Calculations on trigonal Sc7As3S6 [P-31m, #162] with r2SCAN meta-GGA yield a formation energy with respect to competing phases of 19 meV per atom. With r2SCAN meta-GGA, we obtain for PrSbTe [P4/nmm] a cell volume per atom of 30.7 A^3/atom.